ordered W$_{0.5}$Mo$_{0.5}$S$_{1.5}$Se$_{0.5}$ (Cm, No. 8), sheet, 1 layer
functional: r2SCAN+D3(BJ)-ATM
remark: doubtful
valence band maximum below the vacuum level: 6.08 eV

β-UCdO$_4$, (010) facet, 7.1 Å film
functional: HSEsol
valence band maximum below the vacuum level: 7.88 eV

β-BiFeO$_3$ (Pnma, No. 62), (100) facet, 11.1 Å film
functional: r2SCAN+rVV10
remark: not the ground state
valence band maximum below the vacuum level: 5.33 eV

ZrSnO$_4$ (C2/c, No. 15), (001) facet, 5.7 Å film
functional: PBEsol
valence band maximum below the vacuum level: 5.62 eV